Calculated properties

Within PET-OMAD-S (machine-learned potential), rock-salt HfN (Fm-3m) (remark: without LO-TO splitting) is found to have a highest optical phonon frequency at Γ of 520 cm⁻¹.
Within PET-OMat-S (machine-learned potential), hexagonal ordered Na0.5Li0.5S (P63/mmc) is found to have a single-crystal elastic constant C11 of 22.56 GPa, a single-crystal elastic constant C12 of 60.69 GPa, a single-crystal elastic constant C13 of 3.50 GPa, a single-crystal elastic constant C33 of 70.43 GPa and a single-crystal elastic constant C44 of 2.44 GPa.
Within PBE, rhombohedral Ge2SiN4 (R3m) (-1.5% biaxial strain in the (0001) plane) is found to have a conduction-band effective mass of 0.38 m0.
trigonal Ga3NPAs (P3m1) was studied in PET-OMat-S (machine-learned potential), where its enthalpy of formation equals -0.17 eV per atom.
orthorhombic TiNbO4 (Pca21) (-3.6% biaxial strain in the (100) plane, other dimensions held) was studied in PBEsol, where its total magnetic moment per atom equals 0.00 μ_B/atom.
tetragonal PtNi4Cu5 (P4/mmm) was studied in MACE-MPA-0 (machine-learned potential), where its softest optical mode frequency at q = 0 (negative if unstable) equals 71.32 cm⁻¹.
rhombohedral CuFeC2O6 (R-3) (-2.25% biaxial strain in the (0001) plane) was studied in PBE+D2, where its total magnetic moment per atom equals 0.50 μ_B/atom.
monoclinic yttrium orthotantalate (C2/m) was studied in MACE-MPA-0 (machine-learned potential), where its softest optical mode frequency at q = 0 (negative if unstable) equals 33.21 cm⁻¹.